First-principles data

r2SCAN+rVV10 gives the reaction InMe3 → InMe2* + Me* (dissociative adsorption) on bare ZrO2(-111) in the monoclinic phase (simulation cell of area 1.33 nm²) (remark: the saddle may be that of another motion; charges from the smooth valence density) a Bader charge on the reacting Zr atom in the transition state of 2.62 e, a Bader charge on the reacting O atom in the transition state of -1.29 e, a Bader charge on the reacting In atom in the transition state of 1.38 e and a Bader charge on the reacting C atom in the transition state of -0.40 e.
r2SCAN+rVV10 predicts that the ligand transfer F* + Zn(C2H5)2 → C2H5* + ZnF(C2H5), which hands C2H5 to a top Zr atom (originally bonded to 6 F) on β-ZrF4(-111) (1.80 nm² cell) has a Bader charge of the reacting Zr atom at the transition state of 2.75 e, a Bader charge of the reacting F atom at the transition state of -0.72 e, a Bader charge of the reacting Zn atom at the transition state of 0.96 e and a Bader charge of the reacting C atom at the transition state of -0.49 e.